Computed values

r²SCAN gives the AlSi–a-HfO2 interface (remark: a learned potential made the glass) a vacuum work function of the electrode cleaved from the insulator of 4.164 eV and a work of separation with slabs frozen at the interface geometry of 2.355 J/m2.
r²SCAN gives the La3Sn7/InAlP2(001) contact an interface energy of -0.19 J/m2.
r2SCAN+rVV10 gives the interface between rhodium(001) and boron oxide (01−11) an interfacial spacing d of 2.06 Å.
a dielectric-dependent hybrid + spin-orbit coupling gives β-In0.25Ga1.75O3/β-Al0.75In0.5Ga0.75O3 on β-Ga2O3(010) (remark: this method failed a lab check: barrier for holes) a valence-band edge of β-In0.25Ga1.75O3 above that of β-Al0.75In0.5Ga0.75O3 of -0.077 eV.
r2SCAN+rVV10 predicts that tetragonal Zr3GeO8(001) with a cubic barium sulfide (100) overlayer has a W_sep of 0.54 J/m2, a shortest nearest-neighbor distance across the interface of 2.68 Å and an interface dipole of -1.28 eV.
HSE gives F interstitial at the interface between Ti3SiC2(0001) and 4H-SiC(0001) (3.05 × 10¹⁴ atoms per square centimeter) (remark: the reference site may not be converged; a lone dopant may differ; an idealized interface; the same calculation in r2SCAN failed its lab check on Si and Ge) a dopant segregation energy, 4H-SiC bulk to interface of -3.98 eV, an E_seg (relative to bulk Ti3SiC2) of -0.71 eV and a ΔE_part (4H-SiC → Ti3SiC2) of -3.27 eV.
a dielectric-dependent hybrid + spin-orbit coupling gives Na0.5Ag0.5NbO3/K0.5Na0.5SbO3 grown on Na0.5Ag0.5NbO3(001) (remark: this method failed a lab check: barrier for electrons) a conduction-band edge of K0.5Na0.5SbO3 above that of Na0.5Ag0.5NbO3 of -1.292 eV.
r2SCAN+rVV10 predicts that Cmcm ScSi(111) on P42/nmc HfO2(100) has a shortest nearest-neighbor distance across the interface of 2.00 Å and an interface dipole of 0.91 eV.
r²SCAN gives Nb3Sb on Si(110) an interface energy of 0.23 J/m2.
r2SCAN+rVV10 gives A15 trichromium silicide (111) with a cubic thorium mononitride (111) overlayer a W_sep of 4.12 J/m2, a shortest nearest-neighbor distance across the interface of 2.87 Å and a Φ(ThN) − Φ(Cr3Si) of -0.92 eV.
r2SCAN+rVV10 with HSE06 band edges predicts that tetragonal AlGaAs2(100) [zincblende (110)] on a trigonal BaMg2Bi2(10-11) substrate has a valence-band edge of AlGaAs2 above that of BaMg2Bi2 of -0.94 eV and a conduction-band edge of AlGaAs2 above that of BaMg2Bi2 of 0.24 eV.
r2SCAN+rVV10 gives hexagonal cadmium selenide (11-20) with an orthorhombic dicalcium silicate (100) overlayer a W_sep of 0.53 J/m2, a shortest nearest-neighbor distance across the interface of 2.32 Å and an interface dipole of -1.57 eV.